Calculated properties

[r2SCAN ΔSCF on r2SCAN+rVV10 geometries] clean (111) surface of aluminum, O atom (in C5O5W; bonded to C; one of 5 alike) of the adsorbed product of the step W(CO)6 → W(CO)5* + CO*, adsorbed at an areal density of 0.91/nm² (remark: its lab check passed, but had no case like this; the product may have lower forms): O 1s BE (vs. EF, one-point calibration to experiment) = 532.71 eV
[PBEsol ΔSCF on r2SCAN+rVV10 geometries] hydroxylated m-HfO₂(1̄11) slab with 2.3 singly coordinated and 2.3 bridge-bonded OH groups per nm² of surface, surface O atom (bonded to 3 Hf, and to Ge of the adsorbate; 1.0 Å below the adsorbate-free surface's top heavy atom) beside intact adsorbed GeCl4, adsorbed at an areal density of 0.76/nm² (remark: its lab check passed, but had no case like this; at best metastable, as a reacted form is lower): EB(O 1s) (adsorbate-free surface E_vac = 0, calibrated to one experimental line) = 535.67 eV, ΔEB(O 1s) relative to the substrate line = 0.32 eV
[HSE06 ΔSCF on r2SCAN+rVV10 geometries] α-quartz SiO2(0001) with 9.7 geminal silanols per nm², surface O atom (bonded to H and Si, and to Si of the adsorbate; donating an H bond to O; 0.1 Å above the adsorbate-free surface's top heavy atom) beside intact adsorbed SiCl2, coverage 0.70 per nm² (remark: its lab check passed, but had no case like this): EB(O 1s) (adsorbate-free surface E_vac = 0, calibrated to one experimental line) = 539.14 eV, ΔEB(O 1s) relative to the substrate line = 1.16 eV
[HSE06 ΔSCF on r2SCAN+rVV10 geometries] hexagonal La₂O₃ with a bare (0001) surface, surface O atom (bonded to 4 La; 0.9 Å below the adsorbate-free surface's top heavy atom; one of 3 alike) beside reacted hexafluorobutadiene (split into 3 × F (on La) and C4F3 (on La and O)), adsorbed at an areal density of 0.83/nm² (remark: its lab check passed, but had no case like this; other products may be lower; a little less sure, as it converged slowly): EB(O 1s) (adsorbate-free surface E_vac = 0, calibrated to one experimental line) = 533.20 eV
[r2SCAN ΔSCF on r2SCAN+rVV10 geometries] clean amorphous Al₂O₃ surface, surface O atom (bonded to H and 2 Al; donating an H bond to O; 0.2 Å below the adsorbate-free surface's top heavy atom) beside reacted MeOH (split into CH3O (on Al) and H (on O)), adsorbed at an areal density of 0.90/nm² (remark: one small patch, and a learned potential made the glass; other products may be lower): EB(O 1s) (adsorbate-free surface E_vac = 0, calibrated to one experimental line) = 537.62 eV, ΔEB(O 1s) relative to the substrate line = 0.75 eV, O 1s CLS in the initial-state approximation, relative to the substrate peak = 0.21 eV, relaxation contribution to the O 1s chemical shift with respect to the substrate peak = 0.54 eV
[HSE06 ΔSCF on r2SCAN+rVV10 geometries] Y₂O₃(111) (bixbyite, clean surface), surface O atom (bonded to H and 3 Y; 0.2 Å above the adsorbate-free surface's top heavy atom) beside reacted EtOH (split into C2H5O (on Y) and H (on O)), adsorbed at an areal density of 0.52/nm² (remark: its lab check passed, but had no case like this; other products may be lower): EB(O 1s) (adsorbate-free surface E_vac = 0, calibrated to one experimental line) = 536.46 eV, ΔEB(O 1s) relative to the substrate line = 2.71 eV
[HSE06 ΔSCF on r2SCAN+rVV10 geometries] In₂O₃(111) (bixbyite, clean surface), surface O atom (bonded to O and 2 In; 1.2 Å below the adsorbate-free surface's top heavy atom) beside reacted F2 (split into 2 × F (on In)), adsorbed at an areal density of 0.56/nm² (remark: its lab check passed, but had no case like this; other products may be lower; less sure, as electrons probably drifted into a level that the hole pulls down): EB(O 1s) (adsorbate-free surface E_vac = 0, calibrated to one experimental line) = 537.48 eV, ΔEB(O 1s) relative to the substrate line = 2.58 eV
[HSE06 ΔSCF on r2SCAN+rVV10 geometries] monoclinic ZrO₂(1̄11) hydroxylated to 4.5 bridged OH groups/nm², surface O atom (bonded to H and Zr, and to Ti of the adsorbate; 0.9 Å above the adsorbate-free surface's top heavy atom) beside intact adsorbed TiCl4, adsorbed at an areal density of 0.75/nm² (remark: its lab check passed, but had no case like this; a bond of the surface opens): EB(O 1s) (adsorbate-free surface E_vac = 0, calibrated to one experimental line) = 536.47 eV, ΔEB(O 1s) relative to the substrate line = 1.84 eV
[PBEsol ΔSCF on r2SCAN+rVV10 geometries] amorphous InGaZnO4 with 6.9 OH per nm², surface O atom (bonded to Zn and Ga, and to Ti of the adsorbate; 0.5 Å below the adsorbate-free surface's top heavy atom) beside the adsorbed product of the step O-Ti(NMe2)3* + H2O → O-Ti(NMe2)2(OH)* + HNMe2 (earlier: Ti(NMe2)4 binds at O-H and loses NMe2 as HNMe2), coverage 0.86 per nm² (remark: its lab check passed, but had no case like this; one small patch, and a learned potential made the glass; the surface is metastable, as it has a lower form; the product may have lower forms): EB(O 1s) (adsorbate-free surface E_vac = 0, calibrated to one experimental line) = 534.76 eV, ΔEB(O 1s) relative to the substrate line = 0.11 eV
[PBEsol ΔSCF on r2SCAN+rVV10 geometries] bare (101̄0) facet of hexagonal wurtzite ZnO, surface O atom (bonded to H and 3 Zn; level with the adsorbate-free surface's top heavy atom) beside the adsorbed product of the step N2H4 → NHNH2* + H* (N2H4 dissociates at a bond to H), adsorbed at an areal density of 0.75/nm² (remark: the product may have lower forms): EB(O 1s) (adsorbate-free surface E_vac = 0, calibrated to one experimental line) = 537.27 eV, ΔEB(O 1s) relative to the substrate line = 1.66 eV